First-principles data

r2SCAN+rVV10 with HSE06 band edges run on zinc telluride, silver interstitial defect (remark: a lower state may be missing; the guest may have taken a host atom's site; spin-orbit coupling matters here, and is left out; less sure for a partly filled d or f shell) finished: ε(+/-) − E_v = 1.92 eV, E_c − ε(+/-) = 0.41 eV
dielectric-dependent r2SCAN hybrid on r2SCAN geometries run on germanium (space group Fd3̄m, no. 227), selenium on the germanium site at the undissociated screw dislocation, Burgers vector 1/2⟨110⟩, line along ⟨110⟩, core structure: glide set, reconstructed with a double period, one defect per 16.1 Å of line (remark: the same calculation in r2SCAN missed its lab check in Si; the clean core has a lower form, which was corrected for; an electronic state is unsure) finished: defect–dislocation binding energy (>0 attractive), Fermi level 48% up the band gap, core charge 0, bulk charge +1 = 1.33 eV
r2SCAN+rVV10 run on shorted metal-ferroelectric-metal structure of Pca2_1 Hf₀.₅Zr₀.₅O₂(001) with O-terminated RuO₂(100) as top and bottom electrodes, 8 cation planes thick, ordered alloy, rutile RuO2 strained to fit the film, abrupt single-domain model, polarization counted from cubic fluorite, with 1 O added for each outermost cation at its top interface, at the bottom electrode (remark: this method missed its lab check; carriers spilled into the film in r2SCAN+rVV10, so barriers and fields reflect a pinned band edge, not the interface; sensitive to spin; includes any change in the interface's bonding) finished: n-type SBH difference between polarization states (away from minus toward the electrode) = 1.57 eV, effective electrode screening length (λ_eff) = 0.138 angstrom
HSE06 on r2SCAN geometries run on O-doped InSb (F-43m, 9.0×10²⁰ cm⁻³, 6.25% of Sb sites substituted), periodic array of neutral dopants, at the undoped r2SCAN+rVV10 lattice, no spin-orbit coupling (remark: not checked against measurements) finished: calculated host E_g without dopants = 0.320 eV
B3LYP-D4/C-PCM with 12 explicit outer waters run on [WO(C₆H₄O₂)(OH)(H₂O)₂]⁰(aq), octahedral, doublet, ligand bound by 2 phenolic O; ligand, in any protonation state: catecholate finished: average W–O_phenol distance = 2.018 angstrom, mean distance from tungsten to its oxo oxygen atoms = 1.733 angstrom, mean bond length ⟨W–OH⟩ = 2.001 angstrom, average W–OH₂ bond length = 2.181 angstrom, number of H-bonds donated to outer-shell waters = 5, number of hydrogen bonds accepted from outer-sphere water molecules = 5
PBEsol at r2SCAN's lattice run on bixbyite diindium trioxide (space group Ia3̄, no. 206), complex formed by a nitrogen dopant on an oxygen site and a titanium dopant on an indium site, charge +3, C1 symmetry, local vibrational mode: the highest of 2 found about its light atoms, mainly a stretch of O-N (remark: its lab check passed, but had no case like this) finished: mode frequency (harmonic) = 1080 cm-1
DFT (r2SCAN) run on substitutional Al (Si site) at the (111) twin boundary of NiSi in the MnP structure, 2.63 solute atoms per nm² (remark: the solute's site lies off the boundary plane) finished: minimum Al–Ni separation = 2.37 angstrom, minimum Al–Si separation = 2.65 angstrom, Q_Bader of solute Al = 1.97 e, expansion normal to the boundary relative to the clean boundary = 0.01 angstrom
ωB97M-V/SMD//B3LYP-D4 run on aqueous oxidation of the Ge-Ge bond of GeH2-Ge on an edge of a ten-atom cage cut from germanium and capped with H, as on a (100) face (a cluster model of germanium) by H2O2, 3 further explicit waters, etchant at 1 mol/L, one-step oxidation (remark: this method missed its lab check) finished: Gibbs free energy of association of the separated reactants into the reactant complex at 25 °C = 22.4 kJ mol⁻¹, product-complex free energy at 25 °C, referenced to the free reactants = -314.9 kJ mol⁻¹
r2SCAN ΔSCF on r2SCAN+rVV10 geometries run on silylated SiO₂ (α-cristobalite, (101) face) with 2.4 –OSi(CH₃)₃ and 2.4 residual OH per nm², F atom (in a molecule with no bond to the surface; bonded to Cl) of intact adsorbed ClF3, coverage 0.61 per nm² (remark: its lab check passed, but had no case like this; one of several forms of this termination; at best metastable, as a reacted form is lower; less sure, as electrons probably drifted into a level that the hole pulls down; a charge-transfer final state, so the main line may lie higher) finished: binding energy E_b of the fluorine 1s level with respect to the vacuum level of the surface without adsorbates (calibrated to one measured line) = 692.03 eV
harmonic transition-state theory on RPBE//rev-vdW-DF2 run on elementary step NH₃* → NH₂* + H* on Cl-covered Ru(0001) with 6.9 preadsorbed Cl atoms per nm², 1.02 nm² cell finished: log10 of the rate constant of the forward reaction in s⁻¹ at 200 °C = -4.7, log10 of the rate constant of the forward reaction in s⁻¹ at 300 °C = -1.5, log10 of the rate constant of the forward reaction in s⁻¹ at 400 °C = 0.8, log10 k_b (s⁻¹ per site, unit coverages) at 300 °C = 6.0, log10 of the reactive sticking probability at 300 °C, assuming no blocking by the layer = -14.3
DFT (r2SCAN) run on germanium(II) telluride (space group R3m, no. 160), polar rhombohedral structure, in compression along [0001], other stresses relaxed (remark: not checked against measurements; approximate; only a few wavevectors were tested) finished: σ_true at first loss of stability (elastic instability) = 2.11 GPa, compressive ε_eng at instability onset = 6.0 %
transition-state theory on RPBE//r2SCAN+rVV10 run on clean InN(0001̄)-(2×2) with In adatoms, reaction N2H4(g) → NH2* + NH2* (dissociative adsorption; NH2 goes to the In adatom and NH2 to the N rest atom) at an adatom and the nearest rest atom (bare In and bare N), 1.30 nm² cell (remark: r2SCAN+rVV10 missed its lab check on barriers) finished: log10(rate/s⁻¹) per free site from the gas at 1 Torr, 400 °C = -1.4, log10(rate/s⁻¹) per free site from the gas at 1 Torr, 550 °C = -0.6, log10(rate/s⁻¹) per free site from the gas at 1 Torr, 700 °C = -0.1, base-10 logarithm of the rate constant (s⁻¹) at 400 °C, with the adsorbed state as the initial state = 4.8, base-10 logarithm of the rate constant (s⁻¹) at 550 °C, with the adsorbed state as the initial state = 6.5, base-10 logarithm of the rate constant (s⁻¹) at 700 °C, with the adsorbed state as the initial state = 7.6